Crystal & Case & Theory & Shortest Mo-Al distance [Å] & Shortest Mo-Sc distance [Å] & Bader charge of the Mo solute [e] & Expansion normal to the boundary, relative to the clean one [Å] \\
\hline
Mo_Al substitutional defect at the Σ11 (113)/[1$\bar{1}$0] symmetric tilt GB in L1₂ Al$_{3}$Sc & segregant areal density 1.81 nm^-2 & r2SCAN & 2.83 & 2.89 & -1.20 & 0.01 \\